DFT results

## PdBr2 [R-3m], sheet, 3 layers
r2SCAN meta-GGA results
work function Φ: 5.64 eV

## SrSi₂ (001) [P4₁32, #213], 9.7 Å film
DFT-LDA results
work function Φ: 3.73 eV

## NiCuAl₂ (110) [P4/mmm, #123], 8.3 Å film
DFT (PBE) results
work function Φ: 4.70 eV

## Ti3N2 [R-3c], (0001) surface, 7.2 Å film
WC results
work function Φ: 4.34 eV

## rock-salt HfN (001), 4.5 Å film
RPBE results
work function Φ: 1.92 eV
experimental value: HfN (Fm-3m): work function = 3.7 eV

## Ni₂GeSi (100) [P2₁, #4], 13.7 Å film
r2SCAN meta-GGA results
work function Φ: 4.68 eV

## RhCuAl₄ (100) [I422, #97], 12.1 Å film
DFT-LDA results
work function Φ: 4.45 eV

## RhCoAl₂ (110) [P4/mmm, #123], 8.3 Å film
WC results
work function Φ: 4.93 eV